Simulation summary

The complex formed by a N vacancy defect and a Mn dopant on a Ga site in wurtzite gallium nitride (total magnetic moment 5 μB for q = 0 and 4 μB for q = -1) was studied in HSE06 + one-dimensional multiphonon theory (remark: other routes probably dominate; such values missed their lab check badly, and real capture can be far faster), where its direct multiphonon electron capture cross-section at 300 K, charge state 0 equals 8.2e-19 cm², its direct multiphonon electron capture cross-section at 150 K, charge state 0 equals 8.3e-20 cm², its direct multiphonon electron capture cross-section at 450 K, charge state 0 equals 2e-18 cm², its direct multiphonon electron capture coefficient at 300 K for the defect in charge state 0 equals 2.1e-11 cm³/s and its activation energy of the electron capture cross-section near 300 K, charge state 0 equals 0.07 eV.
Within ωB97M-V with measured sublimation enthalpies and rev-vdW-DF2's formation energy of the solid, the reaction Ti(C6H6)2(g) + 6 Al(CH3)2Cl(g) + 9/2 H2(g) → Al3Ti(s) + 3 Al(CH3)Cl2(g) + 2 C6H6(g) + 9 CH4(g) (remark: this method missed its lab check) is found to have a ΔH$_r$ at 298 K of -6.81 eV.
Within r2SCAN on r2SCAN+rVV10 geometries, a surface Ta atom (bonded to 5 N, and to C of the adsorbate; 0.5 Å below the adsorbate-free surface's top heavy atom; one of 2 alike) beside intact adsorbed pyrrole on uncovered, distorted (100) face of TaN in its cubic phase (coverage 0.65 × 10¹⁴ cm⁻²) (remark: the thin slab distorts; the surface is metastable, as it has a lower form) is found to have an atoms-in-molecules (AIM) charge on Ta in the ground state of 1.92 e, a Bader atomic charge q(Ta) in the core-hole final state, hole charge counted of 1.41 e and a peak-to-peak variation of the initial-state tantalum 4f7/2 shift among like atoms of 0.18 eV.
a slab model of the orthorhombic Pca21 Hf$_{0.5}$Zr$_{0.5}$O$_2$ (010) surface (free-standing, 6 cation layers) (3 H$_2$O adsorbed for every 27 Å² of each face, alternately stacked Hf and Zr planes, polar direction parallel to c) was studied in r2SCAN on r2SCAN+rVV10 geometries (remark: not checked against measurements; some molecules are loosely bound and turn easily; sensitive to the arrangement of H), where its absolute value of the vacuum-level discontinuity across the film equals 0.06 eV.
Within RPBE//rev-vdW-DF2, NH$_2$NH on Mo(321) with 3.0 preadsorbed (CH$_3$)$_3$CN per nm² (periodic surface cell of 1.67 square nanometres) (remark: the same calculation in rev-vdW-DF2 missed its lab check on clean surfaces; the layer rearranges into a lower form than its reference; the search may have missed a lower arrangement of the layer; the clean surface's cell may differ in width) is found to have a change in adsorption energy relative to the clean surface (positive = weaker binding) of 0.76 eV.
Within HSE06 on r2SCAN geometries, an In atom (bonded to 5 O; to 6 O without the defect; 2.13 Å from the defect) at an O vacancy with one H 3.4 Å away (charge -1; as H on metal; the missing O was bonded to 1 In, 1 Ga and 2 Zn; the metals nearest to the vacant site are In at 1.4 Å, In at 2.1 Å, In at 2.1 Å, Zn at 3.0 Å and Ga at 3.4 Å) in amorphous phase of In-Ga-Zn-O with 4:2:3 cation stoichiometry (remark: such values missed their lab check, which had only other elements; a learned potential made the glass; metals trap two of the electrons, and in HSE06 such forms are almost never as stable as charge +1; the sign means little, as η is near 1) is found to have a ¹¹⁵In nuclear quadrupole coupling constant (C_Q) of 267 MHz.
Dissolved Zn in RhSi [Pnma] (rich limits set by the pure elements or spontaneous vacancies, ignoring other compounds) was studied in PBEsol on r2SCAN geometries (remark: the same calculation in r2SCAN missed its lab check), where its equilibrium E$_a$ for Si-vacancy-assisted diffusion from the ground-state site, Rh-rich equals 2.18 eV and its equilibrium E$_a$ for Si-vacancy-assisted diffusion from the ground-state site, Si-rich equals 5.17 eV.
Within LDA, a bilayer of GaSe-type GaInSe2 (Se-Ga-In-Se from the bottom) sliding from AbbA BccB to AbbA CaaC stacking (stacking sequence read from the bottom up, capital letters denote anions) (remark: not checked against measurements) is found to have a lattice constant a (taken from the isolated layer and kept fixed) of 3.823 Å, a change in the potential step ΔV = V(vacuum above) − V(vacuum below) of 47.1 mV, a half the magnitude of the change in 2D out-of-plane polarization on switching of 0.209 pC/m, a sliding barrier (out of AbbA BccB stacking) of 20.12 meV per unit cell, a sliding barrier per area (out of AbbA BccB stacking) of 1.590 meV/Å² and a sliding barrier (out of AbbA CaaC stacking) of 14.88 meV per unit cell.